An H atom (neighbours In at 1.80 Å (which has 4 O), In at 2.30 Å (5 O); nearest O at 2.65 and 2.77 Å) at an O vacancy holding one H (charge 0; as H on metal; the missing O was bonded to 3 In; nearest metals In at 2.0 Å, In at 2.2 Å, In at 2.3 Å, Zn at 3.1 Å and In at 3.1 Å) in non-crystalline InGaZnO₄ was studied in HSE06 on r2SCAN geometries (remark: not checked against measurements; a learned potential made the glass; the structure isn't a minimum in HSE06; it may ionize in a larger cell; this form is never the stable one in HSE06), where its isotropic ¹H hyperfine coupling equals 69.2 MHz, its principal ¹H hyperfine value (smallest in size) equals 66.2 MHz, its principal ¹H hyperfine value (middle in size) equals 66.6 MHz and its principal ¹H hyperfine value (largest in size) equals 74.8 MHz.